First-principles data

Task: estimate the ωB97M-V//ωB97X-D3(BJ) result for gaseous GaF (name: gallium monofluoride).
Answer: energy of the relaxed cation relative to the cation at the neutral geometry -0.08 eV

Q: What does ωB97M-V//ωB97X-D3(BJ) give for gaseous Sc(MeCp)3 (name: tris(methylcyclopentadienyl)scandium)?
A: The energy of the relaxed cation relative to the cation at the neutral geometry is -0.16 eV and the change in anion energy upon geometry optimization from the neutral structure is -0.19 eV.